Crystal  Case  Functional  Remark  Result
gaseous HfS2⁺  doublet, cation of: hafnium disulfide  ωB97X-D3(BJ)  -  zero point energy (ZPE) 0.064 eV
a-InGaZnO₄ obtained at a quenching rate of 270 K ps⁻¹  O atom (bonded to 1 In, 1 Ga and 1 Zn; 3.97 Å from the defect) at interstitial H (charge -1; as a hydroxyl; nearest metals Zn at 2.6 Å, In at 2.7 Å, In at 2.7 Å, In at 2.7 Å and In at 2.9 Å)  LAK on r2SCAN geometries  such values missed their lab check; a learned potential made the glass; it may ionize in a larger cell; metals trap two of the electrons, and in HSE06 such forms are almost never as stable as charge +1  ¹⁷O NMR quadrupolar coupling parameter C_Q -4.71 MHz
sinoite (Si₂N₂O)  zinc substitutional on silicon, charge -1, spin 1/2, about C1 symmetry, nucleus: O with 2 Si at 1.62 to 1.63 Å, 2.66 Å from the atom with the most spin  DD-PBE0 on HSE06 geometries  -  ¹⁷O Fermi contact term -11.1 MHz; b(¹⁷O) in A∥ = a + 2b -3.28 MHz; ¹⁷O quadrupole coupling constant -5.30 MHz; Voronoi atomic spin population ρ 0.017 electrons
MeCHO adsorbed on W(110), with half a layer of O in threefold hollows (2×1)  0.88 intact molecules per nm²  r2SCAN+rVV10  -  d_min(C_ads-W_surf) 2.25 Å; d_min(O_ads-W_surf) 2.08 Å; largest adsorption-induced change in C-O bond length 0.267 Å; largest adsorption-induced change in C-H bond length -0.020 Å; largest change in carbon-carbon bond length on adsorption 0.017 Å
gaseous SnF2  name: tin difluoride  ωB97X-D3(BJ)  -  harmonic frequency 1 of 3 (lowest to highest) 199 cm⁻¹; harmonic frequency 2 of 3 (lowest to highest) 593 cm⁻¹; harmonic frequency 3 of 3 (lowest to highest) 613 cm⁻¹
the aqueous cleavage of the Si-N bond of Si(SiH3)(NH2)2-NHSiH3 (a cluster model of silicon-rich nitride) by acid hydrolysis with H3O⁺  3 further explicit waters, etchant at 1 mol/L, an alternative to the lowest path found, associative path  ωB97M-V/SMD//B3LYP-D4  this method missed its lab check; ωB97M-V's Si-N barriers are far below those from measured etch rates  effective activation Gibbs energy at 25 °C (maximum rise above the lowest preceding minimum, reactants included) 77.3 kJ/mol
reaction Al(CH3CH(CH2)CH3)2(Me-amd)* → Al(CH3CH(CH2)CH3)(Me-amd)* + CH3CH(CH2)CH3* on Al-terminated θ-CuAl2(001)  Me-amd: N,N'-dimethylacetamidinate  harmonic transition-state theory on r2SCAN+rVV10//rev-vdW-DF2  the same calculation in rev-vdW-DF2 missed its lab check on barriers  log10 of the rate constant of the forward reaction in s⁻¹ at 200 °C 4.6; log10 of the rate constant of the forward reaction in s⁻¹ at 300 °C 5.9; log10 of the rate constant of the forward reaction in s⁻¹ at 400 °C 6.8; common logarithm of the rate constant of the back reaction in s⁻¹ per site, at 300 °C and unit coverages 2.8; log10 of the reactive sticking probability at 300 °C 0.0
low-cristobalite SiO₂(101) with 4.9 single silanol groups per square nanometre  reaction O-Si(OEt)3* + H2O → O-Si(OH)(OEt)2* + EtOH (co-reactant's ligand exchange; following O-H* + Si(OEt)4 → O-Si(OEt)3* + EtOH; the grafted Si is bonded to one O of the surface), periodic surface cell, 1.63 nm²  RPBE//r2SCAN+rVV10  r2SCAN+rVV10 missed its lab check on barriers; a higher saddle may lie on the way; the saddle covers only part of the step  activation energy from the adsorbed state 1.65 eV; energy of the transition state above the separated reactants 1.27 eV; reverse barrier from the adsorbed products 0.93 eV